Computed values

trigonal BeMgSe3Zn in P3m1, +2.4% [1-100]/[0001] shear strain by PBEsol -> lowest Γ-point phonon frequency excluding acoustic modes (imaginary reported as negative) 43.01 cm⁻¹, mean high-frequency relative permittivity 6.040, directionally averaged long-wavelength refractive index 2.458
cubic GeOs2Ti in Fm-3m by PBEsol -> lowest Γ-point phonon frequency excluding acoustic modes (imaginary reported as negative) 184.4 cm⁻¹
VNi2Zn in P4/mmm by PBEsol -> lowest Γ-point phonon frequency excluding acoustic modes (imaginary reported as negative) 152.1 cm⁻¹, ab-plane electron-phonon resistivity at room temperature 13.78 μΩ cm, ρc (phonon-limited, 300 K) 9.796 μΩ cm, λ 0.269, electron mean free path at room temperature 8.790 nm
trigonal Mg5Te6Zn in P-31m by PET-MAD-S 1.6 (machine-learned potential) -> lowest Γ-point phonon frequency excluding acoustic modes (imaginary reported as negative) 48.64 cm⁻¹
hexagonal Mg2Y in P6/mmm by PBEsol -> lowest Γ-point phonon frequency excluding acoustic modes (imaginary reported as negative) 98.92 cm⁻¹, ab-plane electron-phonon resistivity at room temperature 23.84 μΩ cm, ρc (phonon-limited, 300 K) 15.14 μΩ cm, λ 0.332, electron mean free path at room temperature 7.276 nm
rhombohedral B2CaO6Si in R-3, under biaxial strain of -1% in the (11-20) plane by r²SCAN -> lowest Γ-point phonon frequency excluding acoustic modes (imaginary reported as negative) 200.2 cm⁻¹, mean high-frequency relative permittivity 2.979, directionally averaged long-wavelength refractive index 1.726
inverse spinel Ga2MgO4 in Imma by r²SCAN -> lowest Γ-point phonon frequency excluding acoustic modes (imaginary reported as negative) 146.5 cm⁻¹, mean κ_lat (T = 300 K) 29.47 W/(m K), isotropic average of the lattice thermal conductivity tensor at room temperature in the absence of isotopic disorder 29.94 W/(m K); vs expt.: Ga2MgO4 (spinel, Fd-3m): thermal conductivity 16.26 W/(m K) (single crystal, 298 K)
Lu2Y2GaN5 in R-3m by r²SCAN -> lowest Γ-point phonon frequency excluding acoustic modes (imaginary reported as negative) 51.27 cm⁻¹, mean high-frequency relative permittivity 9.007, directionally averaged long-wavelength refractive index 3.001